Simulation summary

gaseous NbCl5(py)⁻, doublet, anion of: pentachloro(pyridine)niobium
functional: ωB97X-D3(BJ)
largest Cl-Nb-N angle: 180 degrees